DFT results

PBEsol on HSE06 geometries run on SiO₂/GaN stack with interfaces on the polar GaN faces, Ga dangling bond (backed by three N) with added OH (charge 0; 0.4 Å into the amorphous SiO2 from the interface at the Ga face (0001) of GaN; nearest its centre are O at 0.6 Å, H at 1.1 Å and Ga at 1.5 Å) in a stack (remark: atoms' shifts narrowly missed their lab check; one small model of the interface) finished: defect-induced initial-state O 1s core-level shift for one atom 3.5 Å from the defect center = 0.01 eV, defect-induced initial-state Si 2p core-level shift for one atom 3.6 Å from the defect center = -0.30 eV, defect-induced Ga 2p core-level binding energy shift (initial-state approximation, mean of 2 atoms at 4.0 Å from the defect centre) = 0.03 eV, defect-induced initial-state Ga 2p core-level shift for one atom 4.3 Å from the defect center = 0.07 eV, defect-induced initial-state N 1s core-level shift for one atom 4.5 Å from the defect center = 0.09 eV, defect-induced initial-state Ga 2p core-level shift for one atom 4.6 Å from the defect center = 0.24 eV
PBEsol on HSE06 geometries run on HfO₂ on SiO₂/Si(110), O vacancy (charge +2; 0.9 Å into the amorphous HfO2 from the SiO2/HfO2 interface nearest the channel's upper face; nearest its centre are Hf at 2.1 Å, O at 2.1 Å and O at 2.1 Å) in a stack (remark: atoms' shifts narrowly missed their lab check; one small model of the interface; includes a wider rearrangement of the stack) finished: defect-induced initial-state O 1s core-level shift for one atom 2.7 Å from the defect center = 0.85 eV, defect-induced initial-state Hf 4f core-level shift for one atom 2.8 Å from the defect center = 0.23 eV, defect-induced chemical shift of the oxygen 1s binding energy (initial state, one atom, lower-valued of 2 environments at 3.0 Å from the defect centre) = 0.12 eV, initial-state O 1s BE shift due to the defect for the atom with the higher of 2 distinct values 3.0 Å from its center = 0.69 eV, defect-induced initial-state Hf 4f core-level shift for one atom 3.3 Å from the defect center = 0.08 eV, defect-induced initial-state O 1s core-level shift for one atom 3.4 Å from the defect center = 0.10 eV
PBEsol on HSE06 geometries run on SiO₂/Si₀.₇₅Ge₀.₂₅(001) strained to Si, interstitial H (charge +1; 0.4 Å into the amorphous SiO2 from the interface; nearest its centre are H at 0.0 Å, Si at 1.5 Å and O at 2.4 Å) in a stack (remark: atoms' shifts narrowly missed their lab check; one small model of the interface; the alloy is an ordered stand-in; includes a wider rearrangement of the stack) finished: defect-induced initial-state O 1s core-level shift for one atom 3.8 Å from the defect center = 0.23 eV
PBEsol on HSE06 geometries run on all-amorphous HfO₂-on-InGa₃Zn₂O₈ stack, O vacancy (charge +2; 1.1 Å into the amorphous HfO2 from the interface; nearest its centre are O at 1.6 Å, Hf at 2.0 Å and O at 2.0 Å) in a stack (remark: atoms' shifts narrowly missed their lab check; one small model of the interface; includes a wider rearrangement of the stack) finished: defect-induced initial-state O 1s core-level shift for one atom 3.0 Å from the defect center = 0.32 eV, defect-induced chemical shift of the hafnium 4f binding energy (initial state, one atom, lower-valued of 2 environments at 3.0 Å from the defect centre) = 0.07 eV, initial-state Hf 4f BE shift due to the defect for the atom with the higher of 2 distinct values 3.0 Å from its center = 0.49 eV, defect-induced initial-state Ga 2p core-level shift for one atom 3.3 Å from the defect center = 0.39 eV, defect-induced initial-state O 1s core-level shift for one atom 3.3 Å from the defect center = -0.14 eV, defect-induced initial-state O 1s core-level shift for one atom 3.4 Å from the defect center = 0.13 eV
PBEsol on HSE06 geometries run on Al₂O₃ film on the GaN(0001) substrate, interstitial H (charge +1; 1.3 Å into the GaN from the interface at the Ga face (0001) of GaN; nearest its centre are H at 0.0 Å, N at 1.0 Å and Ga at 2.1 Å) in a stack (remark: atoms' shifts narrowly missed their lab check; one small model of the interface; the glass has partly ordered) finished: defect-induced initial-state O 1s core-level shift for one atom 2.6 Å from the defect center = 0.74 eV, defect-induced initial-state N 1s core-level shift for one atom 2.7 Å from the defect center = 0.49 eV, defect-induced initial-state N 1s core-level shift for one atom 3.0 Å from the defect center = 0.35 eV, defect-induced chemical shift of the gallium 2p binding energy (initial state, one atom, lower-valued of 2 environments at 3.3 Å from the defect centre) = 0.32 eV, initial-state Ga 2p BE shift due to the defect for the atom with the higher of 2 distinct values 3.3 Å from its center = 0.38 eV, defect-induced initial-state N 1s core-level shift for one atom 3.3 Å from the defect center = 0.33 eV
PBEsol on HSE06 geometries run on (001)-oriented monoclinic HfO₂ on amorphous SiO₂, O vacancy (charge -2; 3.4 Å into the monoclinic HfO2 from the interface; nearest its centre are Hf at 1.8 Å, Hf at 2.0 Å and Hf at 2.1 Å) in a stack (remark: atoms' shifts narrowly missed their lab check; one small model of the interface) finished: defect-induced initial-state O 1s core-level shift for one atom 2.8 Å from the defect center = -0.28 eV, defect-induced O 1s core-level binding energy shift (initial-state approximation, mean of 3 atoms at 2.9 Å from the defect centre) = -0.31 eV, defect-induced initial-state Hf 4f core-level shift for one atom 3.1 Å from the defect center = -0.39 eV, defect-induced initial-state O 1s core-level shift for one atom 3.1 Å from the defect center = -0.37 eV, defect-induced initial-state O 1s core-level shift for one atom 3.2 Å from the defect center = -0.41 eV, defect-induced initial-state O 1s core-level shift for one atom 3.4 Å from the defect center = 0.01 eV
PBEsol on HSE06 geometries run on 4H-SiC slab with SiO₂-covered polar surfaces, Si dangling bond (backed by three O) with added Cl (charge 0; 5.0 Å into the amorphous SiO2 from the interface at the Si face (0001) of 4H-SiC; nearest its centre are Cl at 1.0 Å, Si at 1.0 Å and O at 2.1 Å) in a stack (remark: atoms' shifts narrowly missed their lab check; one small model of the interface) finished: defect-induced initial-state O 1s core-level shift for one atom 3.9 Å from the defect center = 0.08 eV, defect-induced initial-state Si 2p core-level shift for one atom 3.9 Å from the defect center = 0.00 eV, defect-induced O 1s core-level binding energy shift (initial-state approximation, mean of 2 atoms at 4.0 Å from the defect centre) = -0.01 eV, defect-induced initial-state O 1s core-level shift for one atom 4.2 Å from the defect center = 0.07 eV, defect-induced initial-state Si 2p core-level shift for one atom 4.4 Å from the defect center = -0.03 eV
PBEsol on HSE06 geometries run on SiO₂/Al₀.₂₅Ga₀.₇₅N stack with interfaces on the polar Al₀.₂₅Ga₀.₇₅N faces, N dangling bond (backed by two Al and one Ga) with O in place of the N (charge 0; 1.0 Å into the Al0.25Ga0.75N from the interface at the N face (000-1) of Al0.25Ga0.75N; nearest its centre are O at 0.0 Å, Al at 1.8 Å and Al at 1.8 Å) in a stack (remark: atoms' shifts narrowly missed their lab check; one small model of the interface) finished: initial-state O 1s BE shift due to the defect for the atom with the higher of 2 distinct values 3.0 Å from its center = -0.04 eV, defect-induced N 1s core-level binding energy shift (initial-state approximation, mean of 3 atoms at 3.1 Å from the defect centre) = 0.02 eV, defect-induced chemical shift of the nitrogen 1s binding energy (initial state, one atom, lower-valued of 2 environments at 3.2 Å from the defect centre) = 0.02 eV, initial-state N 1s BE shift due to the defect for the atom with the higher of 2 distinct values 3.2 Å from its center = 0.13 eV, defect-induced initial-state N 1s core-level shift for one atom 3.3 Å from the defect center = 0.14 eV, defect-induced initial-state O 1s core-level shift for one atom 3.5 Å from the defect center = -0.03 eV
PBEsol on HSE06 geometries run on o-phase Hf₀.₅Zr₀.₅O₂(100) on an amorphous SiO₂ layer, O vacancy with 2 Al in place of Hf and Zr beside it (charge -2; 1.0 Å into the orthorhombic Hf0.5Zr0.5O2 from the interface; nearest its centre are O at 1.9 Å, Si at 1.9 Å and Al at 2.0 Å) in a stack (remark: atoms' shifts narrowly missed their lab check; one small model of the interface; the alloy is an ordered stand-in) finished: defect-induced initial-state O 1s core-level shift for one atom 2.8 Å from the defect center = -1.01 eV, defect-induced initial-state O 1s core-level shift for one atom 2.9 Å from the defect center = -0.70 eV, defect-induced initial-state Hf 4f core-level shift for one atom 3.2 Å from the defect center = -0.42 eV, defect-induced initial-state O 1s core-level shift for one atom 3.3 Å from the defect center = -0.85 eV, defect-induced chemical shift of the oxygen 1s binding energy (initial state, one atom, lower-valued of 2 environments at 3.4 Å from the defect centre) = -1.46 eV, initial-state O 1s BE shift due to the defect for the atom with the higher of 2 distinct values 3.4 Å from its center = -0.88 eV
PBEsol on r2SCAN geometries run on stack of ZrO₂ (monoclinic, (010) orientation) between TiN(001) electrodes with its oxygen content raised by 5.5 atoms/nm², Y on Zr's site (2.9 Å into the monoclinic ZrO2(010) from the electrode's outer plane; nearest its centre are Y at 0.0 Å, O at 2.1 Å and O at 2.2 Å) in a stack (remark: atoms' shifts narrowly missed their lab check; one small model of the interface) finished: defect-induced initial-state O 1s core-level shift for one atom 3.6 Å from the defect center = -0.04 eV
PBEsol on HSE06 geometries run on all-amorphous HfO₂-on-In₂O₃ stack, O vacancy (charge +2; 1.3 Å into the amorphous In2O3 from the interface; nearest its centre are In at 2.1 Å, O at 2.1 Å and O at 2.3 Å) in a stack (remark: atoms' shifts narrowly missed their lab check; one small model of the interface; includes a wider rearrangement of the stack) finished: defect-induced initial-state O 1s core-level shift for one atom 2.6 Å from the defect center = 0.02 eV, defect-induced initial-state In 3d core-level shift for one atom 2.6 Å from the defect center = 0.64 eV, defect-induced initial-state O 1s core-level shift for one atom 2.7 Å from the defect center = 0.17 eV, defect-induced initial-state O 1s core-level shift for one atom 2.9 Å from the defect center = 0.63 eV, defect-induced chemical shift of the oxygen 1s binding energy (initial state, one atom, lower-valued of 2 environments at 3.0 Å from the defect centre) = -0.01 eV, mean initial-state O 1s core-electron binding energy shift (ΔCEBE) induced by the defect on 2 atoms lying 3.0 Å from its centre, the higher in value of 2 classes at that radius = 0.40 eV